DFT results

| compound | symmetry | theory | E(VB) − E(VB−1) [eV] |
|---|---|---|---|
| C7H9LiO9S | P-1 | r2SCAN+rVV10 | 0.37 |
| ZnGeO3 | Amm2 | r2SCAN | 0.89 |
| Li3Pm2YTe6 | C2/m | r2SCAN+rVV10 | 0.02 |
| AgTlAt2 | I4/mcm | r2SCAN+rVV10 | 0.24 |
| K3Pm2YSe6 | C2/m | r2SCAN+rVV10 | 0.00 |
| beryllium selenide (BeSe) | P4/nmm | r2SCAN+rVV10 | 0.00 |
| C8H8N8O7 | P-1 | r2SCAN+rVV10 | 0.01 |
| Cu2ZrSeS2 | C2/m | r2SCAN | 0.17 |